* hafnon (HfSiO4), P-vacancy pair (PSi–VHf), most favourable atomic arrangement for each defect charge: DD-r²SCAN (remark: not checked against measurements) lowest principal value of the elastic dipole tensor for q = -3, EF = E_VBM (positive = expansive) 9.1 eV, intermediate principal value of the elastic dipole tensor (positive = expansive) for charge state -3, Fermi level at the VBM 13.7 eV, maximum principal elastic dipole, charge -3, EF − E_VBM = 0 (positive for expansion) 13.9 eV